First-principles data

crystal; system; functional; remark; principal ¹⁴N hyperfine value (smallest in size) [MHz]; principal ¹⁴N hyperfine value (middle in size) [MHz]; principal ¹⁴N hyperfine value (largest in size) [MHz]; core-polarization part of the isotropic ¹⁴N hyperfine coupling [MHz]
aluminum nitride; Al vacancy next to a Be atom occupying an Al lattice site, charge -1, spin 3/2, about Cs symmetry, nucleus: N with 3 Al at 1.85 to 1.86 Å, 3.47 Å from the atom with the most spin, mean of 2 alike; HSE06; "a state with opposed spins is lower; the ground state is unsure"; 1.80; 1.88; 27.3; -8.55
β-silicon nitride; Se atom occupying a N lattice site, charge +2, spin 1/2, on the N site with 3 Si at a mean 1.73 Å, about C3h symmetry, nucleus: N with 3 Si at 1.78 Å, 2.75 Å from the atom with the most spin, mean of 2 alike; HSE06; -; 9.86; 9.86; 40.0; -9.96